Calculated properties

Calculations on nickel monogermanide (NiGe) (space group Pmmn, orthorhombic) with optB88-vdW yield a mean density of states in a window of roughly ±0.2 eV centred on E$_F$ of 0.373 states/eV per atom and an average Fermi velocity of 4.763 10⁵ m/s.

Calculations on Au4AgIn (space group C2/m) (+1.6% uniaxial strain along [001]) with PBEsol yield a mean density of states in a window of roughly ±0.2 eV centred on E$_F$ of 0.324 states/eV per atom, a strain energy per atom of 0.159 meV per atom and a uniaxial stress (tension positive) of 0.093 GPa.